| Crystal | Space group | Case | Functional | Remark | Density of states within about 0.2 eV of the Fermi energy [states/eV per atom] |
|---|---|---|---|---|---|
| (100)-oriented ordered W0.5Mo0.5 surface | Cmmm | 6.3 Å thick film | PBEsol | - | 1.247 |
| (100)-oriented BaRh2AsP surface | I4mm | 5.9 Å thick film | PBEsol | - | 0.686 |
| hafnium niobium vanadium carbide HfNb2VC4 | R3m | (11-20) slab, 6.3 Å thick film | r²SCAN | - | 0.416 |
| (010)-oriented intermetallic CsYAg8 surface | C2/m | 4.7 Å thick film | PBE | - | 0.504 |
| In | Im-3m | (110) surface, 10.8 Å film | optB88-vdW | doubtful | 0.490 |
| iridium palladium nickel germanide IrPd2NiGe2 | P-4m2 | (001) slab, 19.1 Å thick film | PBEsol | - | 0.456 |
| TiFe | - | (110) film, about 8 Å thick, with Ru for the outermost Fe | r²SCAN | - | 0.654 |
| ScAu2In | - | (110) film, about 7 Å thick, with Ag for the outermost Au | PBEsol | doubtful | 0.667 |